DFT results

Compound	Space group	Method	Atomic volume [Å^3/atom]
Cu₈Ni₄Fe₃AlS₁₆	I4̄2m, tetragonal	r2SCAN meta-GGA	17.5
Zr₂N	Fd3̄m, cubic	r2SCAN meta-GGA	16.3
CsTaO₃	C2/m, monoclinic	r2SCAN+rVV10	17.5
ZrTaRu₂	P4/mmm, tetragonal	r2SCAN meta-GGA	16.4
AsTe₂	C2/m, monoclinic	r2SCAN+rVV10	31.3
Li₆TaSb₁₇O₄₈	P1, triclinic	HSE06 hybrid DFT	11.3
Y7AlGeSi7O28	P1	PBE0	12.6
Tm₆YP₃S₆	P3̄1m, trigonal	r2SCAN meta-GGA	23.8
MoSeS	P-6m2	r2SCAN meta-GGA	20.3
SrGa₂(SeO₃)₄	P1̄, triclinic	r2SCAN meta-GGA	13.8
PbGa₈Ti₇O₂₈	P1, triclinic	HSE06 hybrid DFT	12.1
AcRu₂Ge₂	Fddd, orthorhombic	r2SCAN meta-GGA	20.8
Ga₅V₄O₁₆(PO₄)·H₂O	P1, triclinic	r2SCAN meta-GGA	16.4
Ta₂CSe	P3̄m1, trigonal	r2SCAN meta-GGA	16.2
Ta₃Al₃C	Fd3̄m, cubic	r2SCAN meta-GGA	14.4
MnIrB₂	Amm2, orthorhombic	r2SCAN meta-GGA	9.6